Compound; Symmetry; Case; Functional; Average displacement of first-nearest-neighbor atoms away from the defect site [angstrom]; max. displacement of host atoms [angstrom]
ordered SnS₀.₅SeTe₀.₅; P3m1; neutral vacancy on the tellurium sublattice, 24-atom host supercell; PBE+D3(BJ); -0.020; 0.136
Cu1 O4 Sn3; P4mm; neutral vacancy on the copper sublattice, 32-atom host supercell; PBE+D3(BJ); 0.043; 0.190
rutile HfO₂; P4₂/mnm; neutral vacancy on the oxygen sublattice, 24-atom host supercell; GGA-PBE; -0.017; 0.058
S3 Se1 W1 Zr1; P3m1; neutral sulfur antisite on the selenium site, 24-atom host supercell; r2SCAN+D3(BJ); -0.030; 0.124